DFT results

r2SCAN+rVV10 with HSE06 band edges run on orthorhombic RuAs₂(010)/orthorhombic CdP₂(100) heterointerface finished: valence band offset ΔE_v (positive if lower in CdP₂) = 0.11 eV, conduction band offset ΔE_c (positive if lower in CdP₂) = -1.01 eV